r²SCAN+rVV10 run on V4Fe5Al (P4/mmm), (110) surface, 6.0 Å film (remark: doubtful) finished: net moment = 0.35 μB per atom
HISS run on Al3 Fe4 Ni1 (Cmmm, #65) finished: net moment = 1.34 μB per atom
MS-B86bl run on Hg2 U1(101̄0) surface (P6/mmm, #191), d_slab = 8.8 Å finished: net moment = 1.30 μB per atom
HSE06 run on Cu2 Hf1 Sc3(110) surface (P4mm, #99), d_slab = 4.5 Å finished: net moment = 0.17 μB per atom
r²SCAN run on MgZr3Co2 (P4/mmm), (110) surface, 6.5 Å film finished: net moment = 0.18 μB per atom
r²SCAN run on Ba2 F6 Ni1, film with its surfaces parallel to the (0001) planes, about 9 Å thick, orientation given in the ordered crystal's axes, with strontium in place of the outermost barium finished: net moment = 0.22 μB per atom
HSE12s run on Mn1 P1 Se4 (C2/m, #12), 2D form, 2-layer stack finished: net moment = 0.46 μB per atom
PBEsol+SOC run on Cl6 Ho1 Na3(010) surface (P2₁/c, #14), d_slab = 7.2 Å finished: net moment = 0.39 μB per atom
r²SCAN run on VCo6Ge6 (P6/mmm), (10-11) surface, 3.7 Å film finished: net moment = 0.76 μB per atom
HSE06 run on Cl2 Co2 O4 Sr3(101) surface (I4/mmm, #139), d_slab = 3.8 Å finished: net moment = 0.55 μB per atom
PBEsol run on Co5 Rh1 Ru3 (Fmm2, #42) finished: net moment = 0.01 μB per atom
vdW-DF-C09 run on Fe3 Nb2 Zn3 Zr4 (C2/m, #12) finished: net moment = 0.20 μB per atom